Computed values

Calculations on ordered Ta0.75Nb0.25Mo [P4/mmm] with DFT-r2SCAN yield an electronic density of states N(EF) with SO coupling of 0.55 per eV per atom.